[DD-RSH-CAM] Mg3CdTe4 in #215, Ru_i center, alloy with ordered site occupancies: distance between Ru and its nearest neighbor Te in the +3 charge state = 2.70 Å, distance between Ru and its nearest neighbor Te in the +2 charge state = 2.92 Å, distance between Ru and its nearest neighbor Te in the +1 charge state = 2.83 Å, distance between Ru and its nearest neighbor Mg in the 0 charge state = 2.75 Å, distance between Ru and its nearest neighbor Te in the -1 charge state = 2.69 Å